Simulation summary

* InSn (space group P4/mmm), -2% uniaxial strain along [100]: DFT (LDA) (remark: doubtful: the k-mesh, or the interpolation on it, may be too coarse) elastic strain energy 2.593 meV/atom, uniaxial stress (+ tensile, − compressive) -1.761 GPa
* ZrPb (space group Cmcm): DFT (LDA) min. optical phonon freq. at Γ (imag. as negative) 38.06 cm-1
* cuprous chromite (space group Cmcm), uniaxial [100] strain of -3%: hybrid DFT (HSE06) net magnetization 0.00 μB per atom
* Tl2SiCl6 (space group Fm-3m): N12 min. optical phonon freq. at Γ (imag. as negative) -87.20 cm-1, mean electronic dielectric constant ε∞ 3.490, static refractive index n(0) averaged over directions 1.868, Δn (ne − no) 0.000
* molybdenum phosphide (space group P63/mmc): r²SCAN-L electronic DOS in a window of about ±0.2 eV centered on the Fermi energy 0.463 states/eV per atom
* Co2CrS4 (space group P-42m): r²SCAN+rVV10 (remark: doubtful) calculated density 3.646 g/cc, average nearest-neighbor distance 2.165 Å, a 5.154 Å, unit-cell edge length c 5.110 Å, average distance d_avg from Co to the 4 nearest atoms 2.206 Å
* Cu2Lu2STe3 (space group C2): hybrid DFT (HSE06) formation energy from the elements -1.10 eV atom⁻¹
* InGa2AlN2As2 (space group Pm): BEEF-vdW computed band-gap energy 0.00 eV
* In2LuAlS6 (space group R3): optB88-vdW average electron effective mass 0.21 m₀
* MoPt2Au (space group P4/mmm): EAM (force field) V/N 15.8 Å³/atom
* CuAl4 (space group R-3m), on the lattice of AgAl4: DFT (r2SCAN) 300 K lattice-scattering resistivity in the basal plane 6.571 uOhm cm, e-ph resistivity at 300 K (I ∥ c) 7.956 uOhm cm, electron-phonon coupling strength λ 0.517, electron MFP at 300 K 12.55 nm
* W3Te4 (space group P63/m): hybrid DFT (HSE06) electronic DOS in a window of about ±0.4 eV centered on the Fermi energy 0.420 states/eV per atom
* CdIn2O4 (space group P-42m): B3LYP (remark: without LO-TO splitting) top zone-centre optical mode 607 cm-1
* Y2Pt3NiAl2 (space group P3m1): TM (remark: doubtful: it includes the strain energy of another functional's geometry) formation energy from the elements -0.93 eV atom⁻¹
* As2SSe2 (space group C2/m): AK13 mh* (harmonic average over directions) 0.638 m₀
* Na2CuAsSe4 (space group I-42m): HISS computed band-gap energy 1.68 eV